r²SCAN run on Sr2PtAgAl4 in Amm2, no. 38 finished: ΔEf = -0.57 eV per atom
r²SCAN run on Ca2Mg17 in R-3m, no. 166 finished: ΔEf = -0.03 eV per atom
r²SCAN run on Y5Pt2Sb in I4/mcm, no. 140 finished: ΔEf = -1.10 eV per atom
r²SCAN run on MoCo in R-3m finished: ΔEf = 0.10 eV per atom